Task: estimate the DFT (r2SCAN) result for Pt2NiTa(001) in I4/mmm (NSP calculation).
Answer: E_surf 2.60 J/m^2

Q: What does DFT (r2SCAN) give for Be2PCl(101) in I-42d?
A: The E_surf is 0.43 J/m^2.

Q: What does r2SCAN+rVV10 give for CuAg2AsSe2S2(120) in Pmn21?
A: The E_surf is 0.33 J/m^2.

Q: What does r2SCAN+rVV10 give for the (111) surface of Cs2HgZn2SnTe6 in C2/c (remark: perhaps lowered by a distortion)?
A: The E_surf is 0.33 J/m^2.

Q: What does DFT (r2SCAN) give for AlGaCdSiAs4(102) in I-4?
A: The E_surf is 0.72 J/m^2.

Task: estimate the r2SCAN+rVV10 result for SnIn(212) in P4/mmm.
Answer: E_surf 0.37 J/m^2

Q: What does DFT (r2SCAN) give for WScB4(021) in Cmmm?
A: The E_surf is 2.65 J/m^2.

Task: estimate the DFT (r2SCAN) result for Be4Cu3Pt(112) in I4/mmm.
Answer: E_surf 1.96 J/m^2